DFT results

PBE predicts that BaSrTi2O6 in P4/mmm (on the lattice of BaSrZr2O6) has a computed bandgap energy of 1.53 eV. In experiments on Ba0.5Sr0.5TiO3 (alloy, Pm-3m), the optical gap is 3.96 eV (film).
HSE06@PBE predicts that ordered Mg₀.₅Zn₀.₅Se in #160 has a computed bandgap energy of 2.63 eV.
GW (G0W0@PBE) gives tetragonal perovskite BaTiO₃ ((110) biaxial strain, ε∥ = +3%, ε⊥ = 0) a computed bandgap energy of 3.25 eV. Experiment gives unstrained BaTiO3 (tetragonal, P4mm) a band gap of 3.2 eV (approximate).
r2SCAN gives Nb3 O8 W1 in #10 (biaxial ε∥ = -2%, (001) plane) a computed bandgap energy of 0.00 eV.
HSE06 gives Ge1 Pb1 S1 Se1 in #31 ([001]–[100] shear strain: +3%) a computed bandgap energy of 0.66 eV.
HSE06 gives wurtzite AlP in #186 a computed bandgap energy of 2.70 eV. In the lab, AlP (phase not stated) shows a band gap of 2.45 eV (approximate).
PBEsol gives Co1 Ni2 Si6 in #139 (at a pressure of 4.5 GPa) a computed bandgap energy of 0.00 eV.
PBEsol gives LuTlSe2 in R-3m a computed bandgap energy of 0.81 eV.
HSE06@PBE predicts that ordered In₀.₆₂₅Ga₀.₃₇₅Se in #156 ([0001]–[11̄00] shear strain: +1.2%) has a computed bandgap energy of 1.01 eV.
LDA predicts that Au1 In3 Ni4 in #187 has a computed bandgap energy of 0.00 eV.
vdW-DF gives ordered MoS₀.₂₅Se₁.₇₅ in #8 (at a pressure of 3 GPa) a computed bandgap energy of 0.79 eV.
r2SCAN+rVV10 gives ordered Ga₀.₂₅In₀.₇₅N in #25 (remark: doubtful: so small a gap may close between the k-points) a computed bandgap energy of 0.06 eV.